{"formula": "cubic GdIn2Lu", "sg": "Fm-3m, no. 225", "xc": "LDA (VWN)", "remark": "doubtful", "DOS near EF (about ±0.2 eV) [states/eV per atom]": 0.806, "degree of spin polarisation around EF [%]": -27.33}
{"formula": "2H-gold", "xc": "DFT (PBEsol)", "DOS near EF (about ±0.2 eV) [states/eV per atom]": 0.320, "Fermi-surface average of vF [10⁵ m/s]": 12.22}
{"formula": "tetragonal O2PbSeSn", "sg": "P4/mmm, no. 123", "xc": "DFT (r2SCAN)", "remark": "doubtful", "DOS near EF (about ±0.2 eV) [states/eV per atom]": 0.077}
{"formula": "fcc elemental silver", "xc": "optB88-vdW", "DOS near EF (about ±0.2 eV) [states/eV per atom]": 0.268, "Fermi-surface average of vF [10⁵ m/s]": 14.32, "G_Hill [GPa]": 27.36, "E_VRH [GPa]": 75.05, "elastic stiffness constant C11 [GPa]": 113.0, "elastic stiffness constant C12 [GPa]": 89.60, "experimental value": "shear modulus 27 GPa (isotropic), Young's modulus 79 GPa (polycrystal, 291 K, worked, static or longitudinal vibrations), C11 124 GPa (A1, single crystal, 298 K, adiabatic), C12 93 GPa (single crystal, 300 K)"}